formula  system  functional  remark  result
bare W(110)  reaction [C4H9S]* + MoO2(acac)2 → acac* + [C4H9S]MoO2(acac) (MoO2(acac)2 = bis(acetylacetonato)dioxomolybdenum) at a full inhibitor layer of butanethiol (bound by BuSH → C4H9S* + ½ H2; 6.1 per nm²), less one molecule per cell,, 1.48 nm² cell, gas at 10 Pa  transition-state theory on rev-vdW-DF2//r²SCAN+rVV10  not checked against measurements; from a constrained structure, not a true saddle; its electronic state is in doubt; the final products' energy is unknown; the reference layer relaxed to a lower form; with estimated vibrations  log10(r_net / s⁻¹) per site at 150 °C, competing reactions neglected -44.4; log10(r_net / s⁻¹) per site at 250 °C, competing reactions neglected -37.1; log10(r_net / s⁻¹) per site at 350 °C, competing reactions neglected -32.1
amorphous SiO2 with 4.1 OH per nm²  reaction OH* + Si(nBu)(OH)3 → C4H11O3Si* + H2O (Si(nBu)(OH)3 = butyltrihydroxysilane), 1.45 nm² cell, gas at 10 Pa  transition-state theory on optB88-vdW//r²SCAN+rVV10  r2SCAN+rVV10 missed its lab check on sticking probabilities; a higher saddle may lie on the way; one patch of a glass that a learned potential made; the adsorbed and transition states count from slightly different forms of the surface; the reference surface relaxed to a lower form; the slab has a lower form  log10(r_net / s⁻¹) per site at 150 °C, competing reactions neglected -4.6; log10(r_net / s⁻¹) per site at 250 °C, competing reactions neglected -3.1; log10(r_net / s⁻¹) per site at 350 °C, competing reactions neglected -3.3; log10(r_net / s⁻¹) per site at 450 °C, competing reactions neglected -3.4
a-HfO₂ (6.7 OH/nm²)  reaction O-H* + ZrCp(NMe2)3 → O-Zr(C5H5)(NMe2)2* + HNMe2 (ZrCp(NMe2)3 = (cyclopentadienyl)tris(dimethylamido)zirconium) at a full inhibitor layer of (dimethylamino)trimethylsilane (bound by SiMe3(NMe2) + H* → SiC3H9* + C2H7N; 2.5 per nm²), 1.19 nm² cell, gas at 10 Pa  transition-state theory on ωB97M-V//r²SCAN+rVV10  not checked against measurements; a surface atom is drawn up, over an unknown barrier; an unconfirmed saddle; one patch of a glass that a learned potential made; other bonds change too; with estimated vibrations  log10(r_net / s⁻¹) per site at 150 °C, competing reactions neglected -20.2; log10(r_net / s⁻¹) per site at 250 °C, competing reactions neglected -17.4; log10(r_net / s⁻¹) per site at 350 °C, competing reactions neglected -15.4
Ru(0001) with O adatoms occupying 25% of the hcp hollow sites in a (2×2) array  reaction Ru(tmm)(CO)3 → C7H5O3Ru* + H* (by C-H scission, on the surface's metal atoms; Ru(tmm)(CO)3 = tricarbonyl(trimethylenemethane)ruthenium) at a full inhibitor layer of aniline (bound by aniline → C6H6N* + ½ H2; 4.0 per nm²), 1.76 nm² cell, gas at 10 Pa  transition-state theory on rev-vdW-DF2//r²SCAN+rVV10  not checked against measurements; an unconfirmed saddle; assumes that the H is carried off; includes a rearrangement of the surface; the inhibitors move aside, over an unknown barrier; with estimated vibrations  log10(r_net / s⁻¹) per site at 150 °C, competing reactions neglected -20.7; log10(r_net / s⁻¹) per site at 250 °C, competing reactions neglected -17.3; log10(r_net / s⁻¹) per site at 350 °C, competing reactions neglected -14.9
bare TiN(100)  reaction Mo(CO)6 → Mo(CO)5* + CO* at a full inhibitor layer of 1,2,4-triazole (bound by triazole → C2H2N3* + ½ H2; 5.6 per nm²), less one molecule per cell,, 1.78 nm² cell, gas at 10 Pa  transition-state theory on r²SCAN+rVV10  not checked against measurements; from a constrained structure, not a true saddle; its electronic state is in doubt; the final products' energy is unknown; with estimated vibrations  log10(r_net / s⁻¹) per site at 150 °C, competing reactions neglected -41.9; log10(r_net / s⁻¹) per site at 250 °C, competing reactions neglected -34.3; log10(r_net / s⁻¹) per site at 350 °C, competing reactions neglected -29.1
bare (111) face of copper  reaction [C6H5N]H* + Ru(EtCp)(NC4H4) → [C6H5N]Ru(NC4H4)* + EtCpH (Ru(EtCp)(NC4H4) = (ethylcyclopentadienyl)(pyrrolyl)ruthenium) at a full inhibitor layer of aniline (bound by aniline → C6H6N* + ½ H2; 5.4 per nm²), less one molecule per cell,, 1.48 nm² cell, gas at 10 Pa  transition-state theory on r²SCAN+rVV10  not checked against measurements; a lower path may exist; from a constrained structure, not a true saddle; the final products' energy is unknown; with estimated vibrations  log10(r_net / s⁻¹) per site at 150 °C, competing reactions neglected -63.8; log10(r_net / s⁻¹) per site at 250 °C, competing reactions neglected -51.7; log10(r_net / s⁻¹) per site at 350 °C, competing reactions neglected -43.5